First-principles data

[r2SCAN ΔSCF] corundum (Al2O3), Cu in an interstitial position next to substitutional Zn on the Al site (Cu_i–Zn_Al), charge 0, atom: Zn with 6 O at 1.89 to 2.33 Å, part of the defect (remark: such values missed their lab check, which had only other elements): Zn 2p core-level binding energy shift relative to substitutional Zn on the Al site in charge state -1 = 0.83 eV, Zn 2p BE shift due to initial-state effects, relative to the Zn-on-Al defect at q = -1 = 0.98 eV, final-state relaxation contribution to the Zn 2p BE shift (reference: Zn on the Al sublattice at charge -1) = -0.15 eV